Calculated properties

At the r²SCAN level, amorphous Si36.8Zr2.8O23N37.5 (remark: a learned potential made the glass) shows a static dielectric constant of 7.74.
At the r²SCAN level, amorphous Hf-La-Y-Ti-O (cation ratio Hf:La:Y:Ti = 35:25:25:15) (remark: a learned potential made the glass) shows a static dielectric constant of 20.8.
At the r²SCAN level, amorphous Sn-Zn-Si-O (cation ratio Sn:Zn:Si = 57:22:21) (remark: a learned potential made the glass) shows a static dielectric constant of 10.9.
At the r²SCAN level, amorphous Zr21.4Hf14.3O50.2N14.1 (remark: a learned potential made the glass) shows a static dielectric constant of 25.2.
According to r²SCAN, amorphous Y-doped ZrO2 (19 cation % Y) (remark: a learned potential made the glass) has a static dielectric constant of 22.9.
At the r²SCAN level, amorphous Al-Hf-O (cation ratio Al:Hf = 64:36) (remark: a learned potential made the glass) shows a static dielectric constant of 12.3.
According to r²SCAN, amorphous Si-B-Al-O (cation ratio Si:B:Al = 50:26:24) (remark: a learned potential made the glass) has a static dielectric constant of 4.50.
According to r²SCAN, amorphous Zr56La27Hf12Si5 oxide (remark: a learned potential made the glass) has a static dielectric constant of 22.2.
According to r²SCAN, amorphous Si26.7Ca13.8O44N15.5 (remark: a learned potential made the glass) has a static dielectric constant of 9.29.
According to r²SCAN, amorphous Ta50La24Zr19Te7 oxide (remark: a learned potential made the glass) has a static dielectric constant of 20.8.
At the r²SCAN level, amorphous Si30.4Al7.1Y2O32.7N27.8 (remark: a learned potential made the glass) shows a static dielectric constant of 7.47.
According to r²SCAN, amorphous Si28Al8.8O51.2N12 (remark: a learned potential made the glass) has a static dielectric constant of 5.56.
According to r²SCAN, amorphous Hf-Zr-Nb-O (cation ratio Hf:Zr:Nb = 74:14:12) (remark: a learned potential made the glass) has a static dielectric constant of 20.8.
According to r²SCAN, amorphous gallium-germanium-tellurium-selenium (14 at.% Ga, 29 at.% Ge, 17 at.% Te and 40 at.% Se) (remark: a learned potential made the glass) has a static dielectric constant of 17.1.
At the r²SCAN level, amorphous Zn36Ga25Si25In14 oxide (remark: a learned potential made the glass) shows a static dielectric constant of 9.97.
According to r²SCAN, amorphous SiN0.25 (2.248 g/cm3) (remark: a learned potential made the glass) has a static dielectric constant of 13.4.
According to r²SCAN, amorphous Ge34Sb13Se30Te23 (remark: a learned potential made the glass) has a static dielectric constant of 23.9.
At the r²SCAN level, amorphous Si-Zn-Ge-Al-O (cation ratio Si:Zn:Ge:Al = 42:29:17:12) (remark: a learned potential made the glass) shows a static dielectric constant of 6.81.
According to r²SCAN, amorphous Si33.8B4.6O35.7N25.9 (remark: a learned potential made the glass) has a static dielectric constant of 5.18.
At the r²SCAN level, amorphous Si-Al-Ca-Ge-O (cation ratio Si:Al:Ca:Ge = 63:17:10:10) (remark: a learned potential made the glass) shows a static dielectric constant of 5.70.
At the r²SCAN level, amorphous Si50H30N12B8 at 2.081 g/cm³ (remark: a learned potential made the glass) shows a static dielectric constant of 11.3.
At the r²SCAN level, amorphous Si-Al-Zr-O (cation ratio Si:Al:Zr = 59:30:11) (remark: a learned potential made the glass) shows a static dielectric constant of 6.09.
According to r²SCAN, amorphous Si30.4Ca7.2Y4.6O23.7N34.1 (remark: a learned potential made the glass) has a static dielectric constant of 10.6.
According to r²SCAN, amorphous Si-B-P-O (cation ratio Si:B:P = 68:16:16) (remark: a learned potential made the glass) has a static dielectric constant of 3.93.